First-principles data

Ir substituted at the Zr position in non-crystalline Zr41Si11N48 (sample mean, one value per site) was studied in r2SCAN (remark: not checked against measurements; a learned potential made the glass; some hops don't start from their lowest state; other atoms move most in some hops; sites were chosen for an easy hop of the host's atom), where its activation barrier for a jump into an adjacent vacant Zr site equals 1.85 eV.